DFT results

Task: estimate the LDA result for the strontium lutetium oxide Sr₄Lu₆O₁₃ [P2₁/m] (compare: mixture).
Answer: DFT-LDA atomic volume 13.54 Å³ per atom and LDA formation energy -3.618 eV/atom